Relaxed structures from a DFT study of these cases, among others:
- the reaction ZrI3* + F* + HI(g) → ZrI4* + HF(g) at a top Zr atom (originally bonded to 6 F) on β-ZrF4(-111)
- the reaction ZrI4* → Zr vacancy + ZrI4(g) at a top Zr atom (originally bonded to 6 F) on β-ZrF4(-111)
- the reaction Zr* + 4 F* → Zr vacancy + ZrF4(g) at a top Zr atom (originally bonded to 6 F) on β-ZrF4(-111)
- the reaction Zr* + 4 F* + 4 HI(g) → Zr vacancy + ZrI4(g) + 4 HF(g) at a top Zr atom (originally bonded to 6 F) on β-ZrF4(-111)
- the etch reaction ZrF4(s) + 4 HI(g) → ZrI4(g) + 4 HF(g) of bulk ZrF4 (C2/c)
- the reaction ZrI3* + F* + SiI4(g) → ZrI4* + SiFI3(g) at a top Zr atom (originally bonded to 6 F) on β-ZrF4(-111)
- the reaction Zr* + 4 F* + 4 SiI4(g) → Zr vacancy + ZrI4(g) + 4 SiFI3(g) at a top Zr atom (originally bonded to 6 F) on β-ZrF4(-111)
- a top Zr atom (originally bonded to 6 F) carrying 3 I (the surface has 3 F fewer) on β-ZrF4(-111)

They can include metastable forms and reference structures, such as a clean host or a free molecule. Learned potentials proposed many of the starting structures, and made any amorphous part.

A slab (F104I4Zr27), relaxed in r2SCAN+rVV10 with the first 40 atoms held:
135
Lattice="12.5928 0 0 -5.6259 14.2797 0 0 0 30" pbc="T T F"
F 6.562 5.092 6
F 6.148 13.282 6.018
F -0.37 8.184 6.238
F 1.135 10.67 6.421
F 6.27 8.835 6.526
F -0.159 4.394 6.559
F 0.443 13.901 6.705
F 3.51 0.959 6.776
F 0.489 1.557 6.794
F 4.364 11.042 6.801
F -3.847 11.376 6.829
F 8.179 2.036 6.931
F 2.119 6.652 6.933
F -2.265 6.295 7.135
F 5.268 2.695 7.272
Zr 12.093 0.12 7.498
Zr 0.02 9.569 7.461
F -1.667 10.677 7.642
F 10.385 1.208 7.726
Zr 5.885 4.556 7.659
F 4.163 5.598 7.713
Zr 5.387 9.849 7.846
Zr 4.942 0.502 7.925
Zr -1.109 5.087 8.024
F 9.955 3.728 8.215
F 3.912 8.376 8.154
F -2.123 13.208 8.306
F -4.617 13.315 8.34
F 6.993 10.913 8.529
F 7.528 3.866 8.616
F 1.436 8.527 8.563
Zr -3.421 11.593 8.655
F 5.202 13.104 8.728
Zr 8.681 2.07 8.759
F 0.542 6.084 8.799
Zr 2.582 6.747 8.757
F -1.248 8.412 8.835
F 6.688 1.378 8.873
F 6.454 6.139 8.859
F 0.396 10.797 9.154
F 6.283 8.568 9.293
F -3.417 9.605 9.384
F 8.816 0.094 9.468
F -0.125 1.015 9.479
F 3.943 1.608 9.545
F -0.341 3.645 9.478
F 4.389 10.825 9.529
F 0.044 13.418 9.467
F 5.018 4.002 9.567
F 2.646 4.757 9.614
F -1.97 6.079 9.772
F 4.332 6.803 10.061
F 8.284 7.28 10.146
F -1.761 11.544 10.172
F 2.144 12.143 10.174
F 10.353 2.106 10.262
Zr -2.43 8.007 10.396
Zr 4.077 12.679 10.376
F -4.27 12.047 10.612
F 1.679 2.646 10.737
F 7.934 2.719 10.747
Zr 6.244 7.139 10.713
Zr 3.653 3.206 10.809
F 1.877 7.236 10.785
Zr 0.141 11.913 10.832
Zr -0.347 2.268 11.062
F -0.487 7.926 11.077
F 5.962 12.808 11.088
F 6.79 5.183 11.226
F 0.808 9.941 11.419
F 5.735 9.052 11.537
F 5.598 2.828 11.61
F -2.511 9.396 11.807
F 0.424 0.467 11.857
F -0.802 4.15 11.886
F -0.421 13.793 11.854
F 3.679 14.01 11.91
F 4.038 11.311 11.982
F 9.207 4.411 12.131
F 3.442 4.739 12.066
F -2.559 6.798 12.15
F 3.136 8.934 12.154
F 3.573 1.704 12.272
F -3.021 13.583 12.322
F 4.993 6.868 12.407
F 7.443 7.338 12.435
Zr 1.06 8.168 12.43
Zr 7.282 3.619 12.511
F -0.997 11.416 12.529
F 1.453 12.063 12.492
Zr 7.55 12.753 12.516
F 10.998 1.755 12.647
F -0.09 6.418 12.925
F 8.425 1.994 13.095
F 6.31 11.118 13.083
F -3.752 11.169 13.063
F 0.81 2.682 13.184
Zr 4.756 9.689 13.213
Zr -1.795 5.241 13.321
F 5.51 4.548 13.383
F 2.277 6.761 13.398
F -0.733 8.8 13.524
F 5.605 13.5 13.511
Zr -1.483 14.236 13.531
Zr 9.794 0.595 13.883
F 1.579 9.585 13.928
F 7.792 5.115 13.951
Zr 4.054 5.878 14.032
F 9.086 8.733 14.045
Zr -2.119 10.333 13.966
F 6.445 8.887 14.21
F 10.272 3.66 14.281
F 2.981 4.024 14.345
F -4.665 13.226 14.306
F 0.25 13.251 14.339
F 2.922 13.265 14.269
F 4.079 8.164 14.362
Zr 7.766 7.219 14.528
F 3.647 10.844 14.478
F -2.123 12.601 14.481
F 2.675 1.03 14.559
Zr 1.59 11.636 14.551
F 9.747 6.401 14.659
I 5.828 1.963 14.875
F 5.894 6.466 14.902
F -0.269 10.858 14.939
Zr 1.546 2.729 15.098
F 8.992 1.155 15.505
I 0.078 5.144 15.752
F 3.563 5.981 15.846
F -2.64 10.33 15.771
I 11.975 1.165 16.015
F 7.902 7.549 16.367
F 1.877 11.813 16.395
I 2.701 2.698 17.571

A slab (F104I4Zr27), relaxed in r2SCAN+rVV10 with the first 40 atoms held:
135
Lattice="12.5928 0 0 -5.6259 14.2797 0 0 0 30" pbc="T T F"
F 6.562 5.092 6
F 6.148 13.282 6.018
F -0.37 8.184 6.238
F 1.135 10.67 6.421
F 6.27 8.835 6.526
F -0.159 4.394 6.559
F 0.443 13.901 6.705
F 3.51 0.959 6.776
F 0.489 1.557 6.794
F 4.364 11.042 6.801
F -3.847 11.376 6.829
F 8.179 2.036 6.931
F 2.119 6.652 6.933
F -2.265 6.295 7.135
F 5.268 2.695 7.272
Zr 12.093 0.12 7.498
Zr 0.02 9.569 7.461
F -1.667 10.677 7.642
F 10.385 1.208 7.726
Zr 5.885 4.556 7.659
F 4.163 5.598 7.713
Zr 5.387 9.849 7.846
Zr 4.942 0.502 7.925
Zr -1.109 5.087 8.024
F 9.955 3.728 8.215
F 3.912 8.376 8.154
F -2.123 13.208 8.306
F -4.617 13.315 8.34
F 6.993 10.913 8.529
F 7.528 3.866 8.616
F 1.436 8.527 8.563
Zr -3.421 11.593 8.655
F 5.202 13.104 8.728
Zr 8.681 2.07 8.759
F 0.542 6.084 8.799
Zr 2.582 6.747 8.757
F -1.248 8.412 8.835
F 6.688 1.378 8.873
F 6.454 6.139 8.859
F 0.396 10.797 9.154
F 6.279 8.586 9.312
F -3.41 9.617 9.4
F 0.068 13.394 9.417
F 8.826 0.1 9.467
F -0.105 0.998 9.484
F -0.35 3.635 9.462
F 4.967 4.018 9.542
F 4.43 10.844 9.546
F 3.903 1.616 9.588
F 2.631 4.776 9.686
F -1.939 6.071 9.774
F 4.344 6.816 10.077
F 8.305 7.271 10.12
F 10.326 2.093 10.219
F -1.757 11.552 10.171
F 2.18 12.149 10.164
Zr -2.409 8.003 10.415
Zr 4.099 12.696 10.38
F -4.29 12.119 10.611
Zr 6.264 7.144 10.72
F 7.952 2.665 10.81
Zr 3.628 3.228 10.846
F 1.904 7.262 10.771
Zr 0.178 11.888 10.824
F 1.608 2.752 10.927
Zr -0.406 2.268 11.023
F -0.467 8.003 11.09
F 6.858 5.187 11.209
F 5.947 13.031 11.179
F 0.97 9.935 11.372
F 5.572 2.923 11.559
F 5.734 9.023 11.583
F -2.558 9.373 11.83
F -0.409 13.663 11.788
F 3.589 14.029 11.92
F 0.449 0.634 11.967
F -0.682 4.085 11.968
F 4.083 11.374 11.972
F -2.496 6.756 12.138
F 9.265 4.334 12.226
F 3.479 4.669 12.214
F 3.207 8.976 12.163
F -2.996 13.688 12.303
F 3.502 1.769 12.371
F 5.094 6.686 12.427
F 7.495 7.392 12.406
Zr 1.12 8.196 12.44
Zr 7.274 3.661 12.509
F -0.878 11.229 12.468
F 1.496 12.074 12.52
Zr -4.952 12.854 12.535
F 10.913 1.795 12.618
F 0.016 6.383 12.838
F -3.76 11.206 13.041
F 6.325 11.265 13.094
Zr 4.801 9.777 13.234
F 8.254 2.099 13.4
Zr -1.676 5.27 13.381
F 2.375 6.798 13.382
Zr 4.278 0.072 13.493
F 5.752 1.352 13.537
F -0.687 8.783 13.525
F 5.584 4.266 13.625
F 5.635 13.699 13.693
Zr 9.711 0.612 13.833
F 7.771 5.189 13.881
F 1.62 9.604 13.936
F 0.906 2.932 13.984
Zr -2.096 10.366 13.955
Zr 4.095 5.851 14.114
F 9.132 8.754 14.071
F 6.52 8.965 14.194
F -2.005 12.515 14.249
F 4.186 8.247 14.32
F -4.576 13.388 14.307
F 2.854 13.375 14.343
F 10.499 3.675 14.353
F 0.296 13.291 14.435
Zr 7.786 7.266 14.515
F 3.657 10.946 14.455
F 9.719 6.395 14.621
Zr 1.57 11.652 14.583
F 3.126 4.14 14.687
F 5.923 6.467 14.919
F -0.246 10.834 14.977
F 9.521 1.18 15.606
Zr 1.515 3.203 15.844
F 3.524 6.336 15.836
F -2.648 10.414 15.752
I -0.048 5.661 15.885
I 3.535 1.019 16.066
F 7.924 7.563 16.358
F 1.93 11.798 16.417
I -0.252 1.484 16.977
I 2.633 4.158 18.197

A slab (F104I4Zr27), relaxed in r2SCAN+rVV10 with the first 40 atoms held:
135
Lattice="12.5928 0 0 -5.6259 14.2797 0 0 0 30" pbc="T T F"
F 6.562 5.092 6
F 6.148 13.282 6.018
F -0.37 8.184 6.238
F 1.135 10.67 6.421
F 6.27 8.835 6.526
F -0.159 4.394 6.559
F 0.443 13.901 6.705
F 3.51 0.959 6.776
F 0.489 1.557 6.794
F 4.364 11.042 6.801
F -3.847 11.376 6.829
F 8.179 2.036 6.931
F 2.119 6.652 6.933
F -2.265 6.295 7.135
F 5.268 2.695 7.272
Zr 12.093 0.12 7.498
Zr 0.02 9.569 7.461
F -1.667 10.677 7.642
F 10.385 1.208 7.726
Zr 5.885 4.556 7.659
F 4.163 5.598 7.713
Zr 5.387 9.849 7.846
Zr 4.942 0.502 7.925
Zr -1.109 5.087 8.024
F 9.955 3.728 8.215
F 3.912 8.376 8.154
F -2.123 13.208 8.306
F -4.617 13.315 8.34
F 6.993 10.913 8.529
F 7.528 3.866 8.616
F 1.436 8.527 8.563
Zr -3.421 11.593 8.655
F 5.202 13.104 8.728
Zr 8.681 2.07 8.759
F 0.542 6.084 8.799
Zr 2.582 6.747 8.757
F -1.248 8.412 8.835
F 6.688 1.378 8.873
F 6.454 6.139 8.859
F 0.396 10.797 9.154
F 6.258 8.584 9.348
F 8.776 0.061 9.419
F -0.276 3.587 9.355
F -3.414 9.615 9.406
F -0.103 0.994 9.515
F 3.894 1.663 9.468
F 4.379 10.822 9.514
F 0.019 13.447 9.519
F 4.985 4.043 9.565
F 2.621 4.791 9.675
F -1.966 6.128 9.682
F 4.339 6.803 10.092
F 8.294 7.257 10.087
F 10.305 1.96 10.152
F -1.775 11.537 10.187
F 2.13 12.139 10.185
Zr 4.061 12.667 10.34
Zr -2.427 7.995 10.396
F -4.323 12.089 10.602
Zr 6.268 7.099 10.725
F 1.597 2.712 10.814
Zr 3.59 3.2 10.787
F 1.884 7.256 10.779
F 8.048 2.78 10.882
Zr 0.135 11.905 10.863
Zr -0.468 2.363 11.013
F -0.493 7.974 11.104
F 5.895 12.993 11.166
F 10.93 4.187 11.264
F 6.941 5.135 11.255
F 0.925 9.932 11.385
F 5.584 2.876 11.551
F 5.645 8.934 11.613
F -2.6 9.299 11.874
F 4.066 11.322 11.941
F -0.547 13.622 11.945
F 3.486 13.948 11.886
F 0.322 0.659 12.019
F -2.506 6.589 12.035
F 3.529 1.66 12.093
F 3.436 4.584 12.248
F 3.143 8.959 12.196
F -3.115 13.658 12.327
F 5.115 6.56 12.439
F 7.521 7.432 12.366
Zr 1.099 8.199 12.444
F -0.914 11.188 12.501
F 1.477 12.07 12.546
Zr -5.018 12.85 12.51
F 10.735 1.774 12.572
Zr 7.189 3.558 12.577
F -0.006 3.537 12.726
F 0 6.32 12.816
F -3.79 11.162 13.024
F 9.316 3.861 13.06
Zr -1.572 5.063 13.124
F 6.295 11.196 13.081
F 7.937 1.789 13.341
Zr 4.769 9.754 13.252
F 2.342 6.749 13.393
F -0.697 8.742 13.528
Zr 4.079 0.099 13.625
F 5.541 13.629 13.649
F 5.454 1.455 13.73
F 5.495 4.154 13.703
Zr 9.621 0.543 13.759
F 7.597 5.236 13.752
F 1.567 9.598 13.962
Zr -2.155 10.331 13.957
Zr 4.052 5.763 14.105
F 9.185 8.624 14.129
F 6.524 8.888 14.215
F 2.487 1.322 14.302
F 4.165 8.191 14.311
F -2.093 12.51 14.307
F -4.697 13.231 14.329
F 9.769 6.135 14.416
F 3.606 10.937 14.436
F 0.255 13.266 14.443
Zr 7.788 7.182 14.476
F 2.809 13.385 14.519
Zr 1.485 11.642 14.608
F 3.046 3.959 14.715
F 5.863 6.429 14.932
F -0.328 10.807 15.005
F 9.85 1.556 15.331
I -0.341 4.513 15.68
F -2.762 10.406 15.738
F 3.443 6.187 15.829
Zr 2.184 2.522 16.037
F 8.03 7.272 16.331
F 1.87 11.705 16.447
I 4.317 0.727 16.674
I 0.22 0.897 16.962
I 2.772 3.938 18.268

A slab (F104I4Zr27), relaxed in r2SCAN+rVV10 with the first 40 atoms held:
135
Lattice="12.5928 0 0 -5.6259 14.2797 0 0 0 30" pbc="T T F"
F 6.562 5.092 6
F 6.148 13.282 6.018
F -0.37 8.184 6.238
F 1.135 10.67 6.421
F 6.27 8.835 6.526
F -0.159 4.394 6.559
F 0.443 13.901 6.705
F 3.51 0.959 6.776
F 0.489 1.557 6.794
F 4.364 11.042 6.801
F -3.847 11.376 6.829
F 8.179 2.036 6.931
F 2.119 6.652 6.933
F -2.265 6.295 7.135
F 5.268 2.695 7.272
Zr 12.093 0.12 7.498
Zr 0.02 9.569 7.461
F -1.667 10.677 7.642
F 10.385 1.208 7.726
Zr 5.885 4.556 7.659
F 4.163 5.598 7.713
Zr 5.387 9.849 7.846
Zr 4.942 0.502 7.925
Zr -1.109 5.087 8.024
F 9.955 3.728 8.215
F 3.912 8.376 8.154
F -2.123 13.208 8.306
F -4.617 13.315 8.34
F 6.993 10.913 8.529
F 7.528 3.866 8.616
F 1.436 8.527 8.563
Zr -3.421 11.593 8.655
F 5.202 13.104 8.728
Zr 8.681 2.07 8.759
F 0.542 6.084 8.799
Zr 2.582 6.747 8.757
F -1.248 8.412 8.835
F 6.688 1.378 8.873
F 6.454 6.139 8.859
F 0.396 10.797 9.154
F 6.307 8.595 9.298
F 8.823 0.094 9.446
F -0.229 3.656 9.392
F -3.412 9.606 9.392
F -0.273 0.865 9.514
F 4.405 10.824 9.531
F 0.067 13.392 9.451
F 4.87 3.953 9.565
F 4.158 1.513 9.655
F 2.546 4.794 9.695
F -1.956 6.067 9.776
F 1.799 2.167 9.879
F 4.327 6.827 10.067
F 8.303 7.262 10.1
F 10.417 2.209 10.245
F -1.764 11.55 10.18
F 2.155 12.132 10.158
Zr 4.079 12.686 10.345
Zr -2.424 8 10.397
F -4.299 12.045 10.607
Zr 6.245 7.162 10.694
F 7.979 2.601 10.761
Zr 3.412 3.104 10.763
F 1.869 7.283 10.787
Zr 0.143 11.919 10.83
Zr -0.158 2.311 10.92
F -0.498 7.824 11.149
F 5.945 12.928 11.122
F 6.792 5.196 11.165
F 0.754 9.916 11.437
F 5.64 9.035 11.539
F 5.665 2.798 11.652
F -2.484 9.396 11.799
F -0.432 13.789 11.85
F 0.532 0.563 11.899
F 1.477 3.201 11.904
F -0.814 4.151 11.861
F 3.618 14.046 11.86
F 9.244 4.357 11.964
F 4.049 11.362 11.961
F 3.66 4.625 12.103
F -2.606 6.769 12.143
F 3.627 1.64 12.247
F 3.107 8.987 12.167
F -3.014 13.532 12.298
Zr 7.295 3.659 12.394
F 5.071 6.742 12.41
F 7.461 7.456 12.364
Zr 1.072 8.156 12.476
F -0.988 11.445 12.542
F 1.494 12.07 12.478
Zr -5.027 12.798 12.5
F 11.096 1.825 12.627
F -3.762 11.18 13.07
F 6.301 11.19 13.073
F -0.143 6.436 13.174
Zr 4.747 9.748 13.221
Zr -1.858 5.191 13.259
F 2.356 6.711 13.312
F 8.128 2.001 13.352
F -0.719 8.857 13.543
F 5.605 13.634 13.531
Zr -1.531 14.242 13.533
F 5.698 4.279 13.61
Zr 9.791 0.682 13.722
F 7.884 5.272 13.732
Zr 4.111 5.734 13.982
F 9.124 8.752 14.034
F 1.586 9.626 13.953
Zr -2.107 10.366 13.969
F 9.994 3.702 14.242
F 6.482 8.925 14.182
F 0.264 13.325 14.248
F 4.112 8.26 14.332
F -4.691 13.271 14.295
F 2.845 13.5 14.32
F 2.592 1.098 14.422
F 3.633 10.988 14.44
F 3.259 3.904 14.494
Zr 7.797 7.26 14.475
Zr 1.589 11.705 14.537
F -2.143 12.609 14.492
F 9.829 6.409 14.664
F 5.917 6.444 14.832
F -0.25 10.941 14.95
F 10.125 1.145 15.505
I 0.155 4.108 15.55
I 5.339 1.63 15.666
F 3.468 6.128 15.705
F -2.604 10.332 15.78
Zr 2.509 2.561 16.014
F 7.902 7.509 16.327
F 1.885 11.948 16.374
I 1.273 0.573 17.382
I 3.429 3.898 18.179
